First-principles data

## rhombohedral MoS2, silicon dopant on a molybdenum site
r2SCAN+rVV10 results
distance from the Si atom to its nearest neighbour, S (charge 0): 2.21 Å
displacement of the Si atom from the lattice site (charge 0): 0.48 Å

## wurtzite CdS, silicon interstitial defect
DD-RSH-CAM results
remark: the guest may have taken a host atom's site
distance from the Si atom to its nearest neighbour, S (charge +4): 2.12 Å

## 2H-WS2 (No. 194), silicon interstitial defect
DD-RSH-CAM results
remark: this charge state isn't settled
distance from the Si atom to its nearest neighbour, S (charge +2): 2.43 Å
distance from the Si atom to its nearest neighbour, S (charge +1): 2.42 Å
distance from the Si atom to its nearest neighbour, S (charge -2): 1.93 Å